Crystal & System & Theory & Remark & XPS chemical shift of Hf 4f7/2 from the substrate component [eV] & Hf 4f7/2 XPS shift due to initial-state effects, measured from the substrate's own peak [eV] & Final-state (screening) contribution to the Hf 4f7/2 binding energy shift from the substrate line [eV] \\
\hline
aminated m-HfO2(001) surface with bridging NH2 and bridging OH coverages of 3.8 and 3.8 nm⁻², respectively & surface Hf atom (bonded to 6 O, and to O of the adsorbate; 1.6 Å below the adsorbate-free surface's top heavy atom) beside reacted HCOOH (split into CHO2 (on Hf) and H (on N)), surface coverage 0.95 nm⁻² & r2SCAN ΔSCF on r2SCAN+rVV10 geometries & its lab check passed, but had no case like this; the surface is metastable, as it has a lower form; other products may be lower; less sure for a transition metal in a compound & 0.11 & -0.05 & 0.16 \\